Calculated properties

GGA-PBEsol run on monoclinic Ag2K2CsH5 (C2/m, No. 12), lattice fixed to that of CsK2Na2H5 finished: lowest ω_opt(Γ) (< 0 if imaginary) = -40.98 cm-1
HISS run on tetragonal germanium(IV) selenide (GeSe2) (I4_1/amd, No. 141) finished: calculated VBM–CBM gap = 0.0 eV; vs expt.: GeSe2 (amorphous): optical gap = 2.2 eV (optical absorption)
r²SCAN+rVV10 run on BaAg2TiF8 (P2/m), -1.5% biaxial strain in the (100) plane finished: mean atomic volume = 15 A^3/atom
PET-OMat-S (machine-learned potential) run on trigonal SnMoW2C4 (P3m1, No. 156) finished: K0 = 187 GPa